Within r2SCAN+rVV10, the reaction O-H* + Pd(acac)2 → O-Pd(acac)* + Hacac (first ligand exchange) on α-cristobalite SiO₂(101) with a single-silanol density of 4.9 nm⁻² (1.63 nm² cell) (remark: this method missed its lab check on barriers; the path ends above the lowest product, and the step's own rise may be far lower) is found to have an overall barrier for reaction and desorption, taken as the largest uphill energy difference from any earlier to any later state of 2.65 eV.
Within RPBE on r2SCAN geometries, vacancy-mediated migration of Y in TiAl₃ (No. 139) (on Al's site, paired with a vacancy of Al) (remark: the same calculation in r2SCAN missed its lab check) is found to have an extrinsic diffusion activation energy (fixed vacancy concentration) of 0.99 eV.
Within HSE, the N_O-Mg_Al associate in corundum (Al₂O₃) (charge 0, spin 1, about C1 symmetry, nucleus: Al with 5 O at 1.80 to 1.94 Å and 1 N at 2.25 Å, 2.25 Å from the atom with the most spin) (remark: the isotropic part lacks core polarization) is found to have a smallest-magnitude principal value of the ²⁷Al hyperfine tensor of -6.19 MHz, an intermediate-magnitude principal value of the ²⁷Al hyperfine tensor of -12.8 MHz and a ²⁷Al principal hyperfine constant A_ii (largest in magnitude) of -12.9 MHz.
the SiHCl₃* → SiCl₃* + H* elementary reaction on Si-terminated MnP-type RhSi ((011) facet, axes b < a < c) with an F precoverage of 10.1 per nm² (1.58 nm² cell) was studied in r2SCAN+rVV10//rev-vdW-DF2 (remark: the same calculation in rev-vdW-DF2 missed its lab check on clean surfaces' barriers; the surface itself rearranges; the layer rearranges into a lower form than its reference; the layer has a lower arrangement that the search missed; counts from the reactant's rearranged layer; the top may be too high, as its layer is in a higher form than the reactant's; may include a further rebuilding of the surface), where its transition-state energy relative to the adsorbed reactant equals 0.63 eV.